DFT results

Formula & Symmetry & Case & Theory & Remark & Result \\
\hline
SrH4N2 & I41/amd & (110) surface, 9.6 Å film & optB88-vdW & - & E_vac − E_CBM 2.20 eV \\
Pd3Cd & #194 & - & PET-MAD-S 1.6 (machine-learned potential) & - & compression modulus 143 GPa \\
Ir2AuZn3 & #123 & - & r2SCAN & - & cell length a 3.093 Å; unit-cell parameter c 8.882 Å; ρ_calc 15.20 g/cm3; mean NN distance 2.608 Å; shortest interatomic distance 2.574 Å \\
BiSO & #139 & neutral point defect V_{O}, 30-atom supercell, referenced to the pure elements & MACE-MPA-0 (machine-learned potential) & - & E_f 3.20 eV \\
LaI2 & #8 & neutral point defect V_{La}, calculated in a cell of 36 atoms & optB88-vdW & - & density of states within about 0.4 eV of the Fermi energy 0.686 states/eV per atom \\
Y3Ru2Ni & #123 & neutral point defect V_{Ru}, 24-atom supercell, referenced to the pure elements & rev-vdW-DF2 & doubtful: it includes the strain energy of another functional's geometry & E_f 0.66 eV \\
Ca2MgO3(11-20) surface & #164 & 8.1 Å thick film & LDA & - & calculated minimum vertical band gap 2.408 eV \\
Ti4Ru5Si(110) surface & #123 & 8.6 Å thick film & r2SCAN & - & mean NN distance 2.542 Å; slab thickness d between the centres of the outermost atoms 6.579 Å; shortest interatomic distance 2.427 Å \\
ScFe2SiC & #63 & - & r2SCAN & - & formation energy from the elements -0.39 eV per atom \\
CaAu2GaGe(100) surface & #129 & 4.3 Å thick film & r2SCAN & - & calculated energy band gap 0.00 eV \\
Pt4Ag(100) surface & #87 & 9.4 Å thick film & vdW-DF3-opt2 & - & work function φ 5.52 eV \\
Y6As2Sb3Bi & #2 & neutral point defect Bi_{Sb} (site 1 of 2), 36-atom supercell, referenced to the pure elements & SevenNet-l3i5 (machine-learned potential) & - & E_f 0.63 eV \\